NaPb₂MnF₁₁ (space group C2/m) by r²SCAN+U shifted to the HSE06 gap → computed onset above band gap 0.30 eV, onset of direct absorption at 10 per μm 2.19 eV, direct absorption at 589 nm 6.4 per μm, efficiency of an ideal solar cell 0.5 μm thick by direct absorption 23.9 %
SrYMnSe₄ (space group P2₁/m) by r²SCAN+rVV10 → formation energy -1.66 eV per atom